Task: estimate the the RPA on parting layers (on PBE's orbitals, with r2SCAN+D4's spacing and relaxation) result for GeSe in Pmn21.
Answer: E_exf (RPA) 19.1 meV/Å²